First-principles data

formula  symmetry  functional  remark  maximum atomic magnetic moment μ_max [μB]  magnetisation μ0M [T]  energetic preference for ferromagnetism over the lowest-lying alternative ordering [meV per magnetic atom]
triclinic AlAs9Cd5GdSb3Sn5  P1, No. 1  HSEsol  the magnetic order is undecided  7.03  0.12  -1